Task: estimate the GGA-PBEsol result for the (110) surface of MgCd2Te3 (Cmc21) (13.5 Å film).
Answer: surface energy per unit area 0.27 J/m^2

Q: What does EAM (force field) give for TiCu3(100) surface (Pmmn, no. 59) (6.4 Å film)?
A: The surface energy per unit area is 1.55 J/m^2.

Task: estimate the r2SCAN+rVV10 result for tetragonal TlS(100) surface (I4/mcm, no. 140) (3.8 Å film) (remark: doubtful: it includes the strain energy of another functional's geometry).
Answer: surface energy per unit area 0.34 J/m^2

Task: estimate the vdW-DF-C09 result for HfNb2Si2(100) surface (P4/mbm, no. 127) (6.8 Å film) (remark: doubtful: it includes the strain energy of another functional's geometry).
Answer: surface energy per unit area 3.09 J/m^2

Task: estimate the r²SCAN result for the (110) surface of V3Ru (Fm-3m) (4.2 Å film).
Answer: surface energy per unit area 2.89 J/m^2

Task: estimate the PET-OMAD-S (machine-learned potential) result for the (10-11) surface of Ir2Rh (P-3m1) (11.0 Å film).
Answer: surface energy per unit area 3.03 J/m^2

Task: estimate the r2SCAN+SOC result for SrZn2Sn2(010) surface (P21/m, no. 11) (4.5 Å film).
Answer: surface energy per unit area 0.65 J/m^2

Q: What does HSEsol give for HfTi3As2P2(11-20) surface (P3m1, no. 156) (8.9 Å film) (remark: doubtful: it includes the strain energy of another functional's geometry)?
A: The surface energy per unit area is 1.91 J/m^2.